DFT results

Calculations on electrons in ZnBeSe2 (Pna21) with r2SCAN + SOC yield a Seebeck coefficient α for a doping density of 1e+18/cm³ at 600 K of -520 uV/K, a Seebeck coefficient α for a doping density of 1e+19/cm³ at 600 K of -340 uV/K, a Seebeck coefficient α for a doping density of 1e+20/cm³ at 600 K of -219 uV/K and a Seebeck coefficient α for a doping density of 1e+21/cm³ at 600 K of -103 uV/K.
Calculations on electron carriers in calcium nitride hydride (No. 227) with HSE06 + SOC yield a Seebeck coefficient α for a doping density of 1e+18/cm³ at 600 K of -621 uV/K, a Seebeck coefficient α for a doping density of 1e+19/cm³ at 600 K of -423 uV/K, a Seebeck coefficient α for a doping density of 1e+20/cm³ at 600 K of -232 uV/K and a Seebeck coefficient α for a doping density of 1e+21/cm³ at 600 K of -91 uV/K.
Calculations on electron carriers in melilite-type Ho₂Be₂SiO₇ with HSE06 yield a Seebeck coefficient α for a doping density of 1e+18/cm³ at 600 K of -506 uV/K, a Seebeck coefficient α for a doping density of 1e+19/cm³ at 600 K of -311 uV/K and a Seebeck coefficient α for a doping density of 1e+20/cm³ at 600 K of -134 uV/K.
With r2SCAN + SOC, we obtain for p-type transport in scandium tellurate (No. 150) (remark: The holes are so heavy that they may hop rather than move in bands, which the calculation assumes) a Seebeck coefficient α for a doping density of 1e+18/cm³ at 600 K of 835 uV/K, a Seebeck coefficient α for a doping density of 1e+19/cm³ at 600 K of 637 uV/K, a Seebeck coefficient α for a doping density of 1e+20/cm³ at 600 K of 439 uV/K and a Seebeck coefficient α for a doping density of 1e+21/cm³ at 600 K of 243 uV/K.
Calculations on p-type transport in Au1 Ba1 La1 S3 (No. 63) with HSE06 + SOC yield a Seebeck coefficient α for a doping density of 1e+18/cm³ at 600 K of 633 uV/K, a Seebeck coefficient α for a doping density of 1e+19/cm³ at 600 K of 437 uV/K, a Seebeck coefficient α for a doping density of 1e+20/cm³ at 600 K of 254 uV/K and a Seebeck coefficient α for a doping density of 1e+21/cm³ at 600 K of 122 uV/K.
Calculations on holes in Zn2TeSe (Cm) with HSE06 + SOC yield a Seebeck coefficient α for a doping density of 1e+18/cm³ at 600 K of 533 uV/K, a Seebeck coefficient α for a doping density of 1e+19/cm³ at 600 K of 340 uV/K, a Seebeck coefficient α for a doping density of 1e+20/cm³ at 600 K of 177 uV/K and a Seebeck coefficient α for a doping density of 1e+21/cm³ at 600 K of 68 uV/K.
With r2SCAN + SOC, we obtain for p-type transport in Ag2 Hg1 S2 Se2 Sn1 (No. 42) (remark: The undoped crystal's own electrons and holes change the coefficient by 10 μV/K or more up to 10¹⁹ per cm³ at 300 K, up to 10²⁰ at 600 K and up to 10²⁰ at 900 K, and the second set's often at heavier doping and lower temperature too. Those values, of which some even have their sign reversed, hang on the gap, and on giving electrons and holes the same relaxation time. r2SCAN usually makes a gap too narrow. HSE06 gives these bands a gap of 0.59 eV) a Seebeck coefficient α for a doping density of 1e+18/cm³ at 600 K of -49 uV/K, a Seebeck coefficient α for a doping density of 1e+19/cm³ at 600 K of 76 uV/K, a Seebeck coefficient α for a doping density of 1e+20/cm³ at 600 K of 242 uV/K and a Seebeck coefficient α for a doping density of 1e+21/cm³ at 600 K of 130 uV/K.
Calculations on electron carriers in stannite Ag₂CdGeSe₄ with r2SCAN + SOC (remark: The undoped crystal's own electrons and holes change the coefficient by 10 μV/K or more up to 10¹⁸ per cm³ at 600 K and up to 10¹⁹ at 900 K, and the second set's often at heavier doping and lower temperature too. Those values hang on the gap, and on giving electrons and holes the same relaxation time. r2SCAN usually makes a gap too narrow. HSE06 gives these bands a gap of 0.81 eV) yield a Seebeck coefficient α for a doping density of 1e+18/cm³ at 600 K of -200 uV/K and a Seebeck coefficient α for a doping density of 1e+19/cm³ at 600 K of -110 uV/K.